Computed values

Calculations on I substituting for Te in ScTeS [Cmcm] (on 1 of 12 sublattice sites) with PET-OMat-S (machine-learned potential) yield a substitution energy of -0.26 eV.
With r²SCAN+SOC, we obtain for Pb substituting for In (4-fold site) in MgLa2Zn4In3 [C222] (1 in 9) (remark: doubtful: it includes the strain energy of another functional's geometry) a substitution energy of 0.22 eV.
Calculations on Te substituting for Sn in antiperovskite Ca3SnO [Pm-3m] (on 1 of 7 sublattice sites) with PBEsol+D3(BJ) (remark: doubtful: it includes the strain energy of another functional's geometry) yield a substitution energy of 0.22 eV.
With r2SCAN, we obtain for Cu substituting for Sc in rock-salt ScS [Fm-3m] (1 in 16) (remark: doubtful) a substitution energy of 2.67 eV.